Computed values

hexagonal YInO3 (P63cm, No. 185); derived from a search for surface states (r2SCAN); semilocal E_g(surface)/E_g(bulk): 95 %
Ti3SnO8 (Immm); derived from a search for surface states (r2SCAN) (remark: may differ on a face or cut of like energy); semilocal E_g(surface)/E_g(bulk): 84 %
monoclinic Ag2Al2Te3Se (C2, No. 5); derived from a search for surface states (r2SCAN+rVV10) (remark: may differ on a face or cut of like energy); semilocal E_g(surface)/E_g(bulk): 100 %
orthorhombic Ag2GeS3 (Cmc21, No. 36); derived from a search for surface states (r2SCAN); semilocal E_g(surface)/E_g(bulk): 100 %
BaCu2Te2 (Pnma); derived from a search for surface states (r2SCAN+rVV10) (remark: may differ on a face or cut of like energy); semilocal E_g(surface)/E_g(bulk): 100 %
orthorhombic BaSi2O5 (Cmce, No. 64); derived from a search for surface states (r2SCAN); semilocal E_g(surface)/E_g(bulk): 100 %
orthorhombic AgGaTeSe (I212121, No. 24); derived from a search for surface states (r2SCAN) (remark: may differ on a face or cut of like energy); semilocal E_g(surface)/E_g(bulk): 100 %
Ruddlesden-Popper Ba2SnO4 (I4/mmm); derived from a search for surface states (r2SCAN); semilocal E_g(surface)/E_g(bulk): 90 %
cubic ordered In0.25Al0.75As (P-43m, No. 215); derived from a search for surface states (r2SCAN); semilocal E_g(surface)/E_g(bulk): 73 %
monoclinic Zn2Ge2SbP3 (C2, No. 5); derived from a search for surface states (r2SCAN) (remark: may differ on a face or cut of like energy); semilocal E_g(surface)/E_g(bulk): 54 %
orthorhombic BaGe2O5 (Cmce, No. 64); derived from a search for surface states (r2SCAN); semilocal E_g(surface)/E_g(bulk): 100 %
monoclinic Cu2CdSiSe2S2 (C2, No. 5); derived from a search for surface states (r2SCAN); semilocal E_g(surface)/E_g(bulk): 100 %
orthorhombic AgMg2InS4 (Pmn21, No. 31); derived from a search for surface states (r2SCAN+rVV10); semilocal E_g(surface)/E_g(bulk): 95 %
tetragonal BaCdPF (P4/nmm, No. 129); derived from a search for surface states (r2SCAN+rVV10); semilocal E_g(surface)/E_g(bulk): 90 %
Cu2Al2TeS3 (C2); derived from a search for surface states (r2SCAN) (remark: may differ on a face or cut of like energy); semilocal E_g(surface)/E_g(bulk): 100 %
Cd2PCl2 (P21/c); derived from a search for surface states (r2SCAN+rVV10) (remark: may differ on a face or cut of like energy); semilocal E_g(surface)/E_g(bulk): 86 %
orthorhombic Mg2AsN3 (Cmc21, No. 36); derived from a search for surface states (r2SCAN) (remark: may differ on a face or cut of like energy); semilocal E_g(surface)/E_g(bulk): 87 %
tetragonal Ag2BeGeSe4 (I-4, No. 82); derived from a search for surface states (r2SCAN) (remark: may differ on a face or cut of like energy; a learned potential puts a cut that couldn't be used 0.08 J/m² lower); semilocal E_g(surface)/E_g(bulk): 61 %
monoclinic InGaBr3 (P21/c, No. 14); derived from a search for surface states (r2SCAN+rVV10) (remark: may differ on a face or cut of like energy); semilocal E_g(surface)/E_g(bulk): 98 %
rhombohedral AlGeTe3 (R-3, No. 148); derived from a search for surface states (r2SCAN); semilocal E_g(surface)/E_g(bulk): 100 %
tetragonal ordered Mg0.6Hg0.4S (I-4m2, No. 119); derived from a search for surface states (r2SCAN+rVV10); semilocal E_g(surface)/E_g(bulk): 100 %
tetragonal Ag2BeSnS4 (I-42m, No. 121); derived from a search for surface states (r2SCAN+rVV10) (remark: may differ on a face or cut of like energy); semilocal E_g(surface)/E_g(bulk): 100 %
monoclinic AuPO4 (C2/c, No. 15); derived from a search for surface states (r2SCAN); semilocal E_g(surface)/E_g(bulk): 90 %
huntite-type TbGa3(BO3)4; derived from a search for surface states (r2SCAN) (remark: 4f levels left out); semilocal E_g(surface)/E_g(bulk): 72 %